D019 Ni3In (0001), Ni3In-terminated, with Ni3In beneath / r2SCAN meta-GGA / mean in-plane tensile surface stress 2.8 N/m
Hf4NbC5 (10-11) (space group R-3m), terminated by a half-occupied layer of C, with Hf, C, Hf, C and Nb beneath / r2SCAN meta-GGA / mean in-plane tensile surface stress -0.8 N/m